{"compound": "LiNb2Se4", "space_group": "Pnnm", "method": "linear response in r2SCAN", "electron-phonon coupling λ": 1.11}
{"compound": "Ba3Pd2", "space_group": "R-3m", "method": "linear response in PBEsol", "electron-phonon coupling λ": 0.14}
{"compound": "Tc", "space_group": "P-3m1", "method": "linear response in PBEsol", "electron-phonon coupling λ": 1.15, "lab value": "Tc (P63/mmc): electron–phonon coupling constant = 0.65"}
{"compound": "tetragonal C2Y", "method": "linear response in PBEsol", "electron-phonon coupling λ": 0.54}
{"compound": "HPd", "space_group": "P4_2/mmc", "method": "linear response in PBEsol", "electron-phonon coupling λ": 0.47}
{"compound": "H11Mg4Rh2", "space_group": "P4mm", "method": "linear response in PBEsol", "electron-phonon coupling λ": 0.60}
{"compound": "Ca3Cu2N3", "space_group": "I4/mmm", "method": "linear response in PBEsol", "electron-phonon coupling λ": 0.16}
{"compound": "HRh3Ti", "space_group": "Pm-3m", "method": "linear response in PBEsol", "electron-phonon coupling λ": 0.25}
{"compound": "AgHPd", "space_group": "R3m", "method": "linear response in r2SCAN", "electron-phonon coupling λ": 0.36}
{"compound": "BiNb2S4", "space_group": "R-3m", "method": "linear response in PBEsol", "electron-phonon coupling λ": 0.59}
{"compound": "Li5Zn4", "space_group": "P-3m1", "method": "linear response in PBEsol", "electron-phonon coupling λ": 0.45}
{"compound": "AgGa", "space_group": "R-3m", "method": "linear response in PBEsol", "electron-phonon coupling λ": 0.68}